Computed values

InSn₂Au (space group I4̄m2), at the lattice parameters of AuAg₂In | HSE06 | calculated electronic band gap 0.00 eV
ordered Ba₀.₅Sr₀.₅Te (space group P4/mmm), -1% [001] uniaxial strain | M06 | calculated electronic band gap 2.98 eV
Mg₃Rb₂GeP₄ (space group C222) | HSE06 | calculated electronic band gap 1.66 eV
ZrLuF₆ (space group Fm3̄m) | LDA | calculated electronic band gap 0.00 eV
TaHfLuO₆ (space group P4₂nm) | r2SCAN | calculated electronic band gap 4.08 eV
Mg₄Ca₄SeSTe₆ (space group Pm) | r²SCAN+D3(BJ) | calculated electronic band gap 2.42 eV
Ga₂Sc₃YN₆ (space group P2/m), at the lattice parameters of YSc₃In₂N₆ | rVV10 (remark: doubtful: the gap is so narrow that the bands may be crossed or inverted) | calculated electronic band gap 0.09 eV
Hf5Zn (space group P-62m) | r2SCAN | calculated electronic band gap 0.00 eV
GaCdAsSe (space group R3m) | PBEsol0 | calculated electronic band gap 1.59 eV
ordered FeAl₁.₅Ga₀.₅ (space group C2), +0.5% (001) biaxial strain | MN15 | calculated electronic band gap 2.04 eV
Ru₃Mo (space group Pm3̄m) | HSE06 | calculated electronic band gap 0.00 eV
Sn₃Si₂Ge (space group Imm2), (001) in-plane biaxial strain of -1.5%, no out-of-plane cell relaxation | HSE06 | calculated electronic band gap 0.81 eV